Simulation summary

* KGdAu2Sb2 (space group P-3m1): r2SCAN+rVV10 atomic volume 28 A^3/atom
* CaNiGe3 (space group Cmmm): r2SCAN atomic volume 18 A^3/atom
* rhombohedral CaCe3Cs3S8 (space group R-3m, No. 166): r2SCAN+rVV10 atomic volume 32 A^3/atom
* rhombohedral Ag2Cl6CsIn (space group R3, No. 146): r2SCAN+rVV10 atomic volume 27 A^3/atom
* triclinic C7H16AgN3O4 (space group P-1, No. 2): r2SCAN+rVV10 atomic volume 8 A^3/atom
* orthorhombic As2FeMn3 (space group Ibam, No. 72): r2SCAN atomic volume 15 A^3/atom
* tetragonal CuSn4V (space group P4/mcc, No. 124): r2SCAN atomic volume 21 A^3/atom
* hexagonal PPtTi (space group P-62m, No. 189): r2SCAN atomic volume 15 A^3/atom